- Zr7Te (Fm-3m): DFT-r2SCAN area fraction of {100} facets in the Wulff shape 24.2 %
- Ca3Ni4Si4 (I-43m): DFT-r2SCAN area fraction of {100} facets in the Wulff shape 0.0 %